First-principles data

Calculations on nitrogen at the Σ5 (210)[001] symmetric tilt grain boundary in bcc molybdenum (one solute atom per 0.89 nm²) with DFT (PBEsol) (remark: the same calculation in r2SCAN missed its lab check) yield a segregation energy at the most stable site, relative to an interstitial site in bulk Mo (negative = favorable segregation) of -2.21 eV.